Computed values

Ag$_{5}$(PO$_{4}$)Te (#129) by DFT-r2SCAN -> volume per atom 16.4 Å3/atom
Be$_{2}$SeS (#115) by DFT-r2SCAN -> volume per atom 15.8 Å3/atom
zinc titanium nitride ZnTi$_{4}$N$_{3}$ (#194) by DFT-r2SCAN -> volume per atom 11.2 Å3/atom
strontium zirconium titanium oxide Sr$_{2}$ZrTiO$_{6}$ (#87) by DFT-r2SCAN -> volume per atom 12.9 Å3/atom